First-principles data

formula; system; functional; remark; result
Sb2Te3; Sb recoil, tetradymite structure, bonded to 6 Te, 140-atom cell at 0 K, at r2SCAN+rVV10's lattice, kicked along [-0.84 1 -0.16 -0.28], 14° from pointing at a bonded neighbour, on a line that passes 0.8 Å from the Te atom 3.1 Å ahead, one trajectory after a recoil of 10.9 eV; r²SCAN molecular dynamics; -; excess potential energy over the defect-free crystal at t = 863.25 fs 3.78 eV
elementary step CH3CH2I* → C2H5* + I* on F-covered Rh(111) with 9.9 preadsorbed F atoms per nm²; 1.01 nm² cell; optB88-vdW//rev-vdW-DF2; "the same calculation in rev-vdW-DF2 missed its lab check on clean surfaces' barriers; any barrier to entering the layer is left out"; apparent activation energy relative to the gas-phase reactant -1.32 eV
amorphous ternary oxide containing gallium and zinc in a mole ratio of 1 to 1; "O atom (bonded to 3 Ga; 2.37 Å from the defect) at an O vacancy holding one H (charge -1; as H on metal; the missing O was bonded to 2 Ga and 1 Zn; nearest metals Ga at 1.4 Å, Ga at 2.0 Å, Zn at 2.0 Å, Ga at 3.3 Å and Ga at 3.5 Å)"; HSE06 on r²SCAN geometries; "such values missed their lab check; a learned potential made the glass; metals trap two of the electrons; includes a lasting rearrangement of the glass"; ¹⁷O C_Q 5.94 MHz
AlN(0001) with 75% OH and 25% H2O on the top-layer Al sites; "surface Al atom (bonded to 3 N, and to O of the adsorbate; 1.8 Å below the adsorbate-free surface's top heavy atom) beside reacted acetic acid (split into C2H3O2 (on Al) and H (on O)), coverage 1.00 per nm²"; HSE06 ΔSCF on r²SCAN+rVV10 geometries; "its lab check passed, but had no case like this; the slab has an unscreened polarization field; the surface is metastable, as it has a lower form; the slab's own field lowers the top's lines by roughly 0.55 eV against the substrate's; its calibration, in a metal, may not carry over; other products may be lower"; BE(Al 2p3/2) relative to E_vac of the surface prior to adsorption (single-line experimental calibration) 78.68 eV